Calculated properties

## short-circuited metal/ferroelectric/metal stack of wurtzite Al0.67Sc0.33N (0001) on Pt(111), topped by Au(111), 8 cation planes thick, ordered alloy with zigzag chains of the rarer cation, fcc Pt and fcc Au strained to fit the film, abrupt single-domain model, polarized away from the top interface, planes counted from the interface that the polarization points away from
r2SCAN+rVV10 results
remark: not checked against measurements
local cation–anion polar displacement normal to the interface at cation plane 7: 0.50 angstrom
local cation–anion polar displacement normal to the interface at cation plane 8: 0.55 angstrom

## short-circuited Fe(001)/BaTiO3(001)/Fe(001) capacitor with a tetragonal P4mm film, 16 cation planes thick, ending in TiO2 below and BaO above, bcc Fe strained to fit the film, abrupt single-domain model, polarized away from the top interface, planes counted from the interface that the polarization points away from
r2SCAN+rVV10 results
remark: not checked against measurements
local cation–anion polar displacement normal to the interface at cation plane 7: 0.12 angstrom
local cation–anion polar displacement normal to the interface at cation plane 8: 0.13 angstrom
local cation–anion polar displacement normal to the interface at cation plane 9: 0.11 angstrom
local cation–anion polar displacement normal to the interface at cation plane 10: 0.13 angstrom
local cation–anion polar displacement normal to the interface at cation plane 11: 0.11 angstrom
local cation–anion polar displacement normal to the interface at cation plane 12: 0.12 angstrom